{"compound": "RbLiPbO3", "space_group": "No. 11", "system": "(001) face", "method": "r2SCAN+rVV10", "surface energy σ [J m⁻²]": 0.57}
{"compound": "Ba4Cr3O10", "space_group": "No. 139", "method": "DFT (r2SCAN)", "remark": "the magnetic order is undecided", "maximum local magnetic moment [Bohr magnetons]": 1.66, "saturation magnetic polarisation Js [T]": 0.00}
{"compound": "Mg2VO3", "space_group": "No. 71", "method": "r2SCAN+U", "mean atomic volume [Å³ per atom]": 9.6}
{"compound": "Nb2AlC MAX phase", "method": "DFT (r2SCAN)", "mass density [g/cc]": 6.41, "formation energy ΔEcp relative to the most competing phases [meV atom⁻¹]": 1, "cohesive energy [eV atom⁻¹]": 6.61, "DOS(EF) [per eV per atom]": 0.39, "observed": "density 6.44 g/cm³ (ceramic)"}
{"compound": "arupite (Ni3(PO4)2·8H2O)", "method": "r2SCAN+U+rVV10", "E_form [eV atom⁻¹]": -1.43}
{"compound": "Mn2FeB2", "space_group": "No. 65", "method": "DFT (r2SCAN)", "E_form [eV atom⁻¹]": -0.31}
{"compound": "chalcopyrite ZnSnAs2", "system": "(110) face", "method": "DFT (r2SCAN)", "surface energy σ [J m⁻²]": 0.67}
{"compound": "MgZn2Te3", "space_group": "No. 9", "method": "QSGW", "smallest direct gap from quasiparticle self-consistent GW [eV]": 3.40}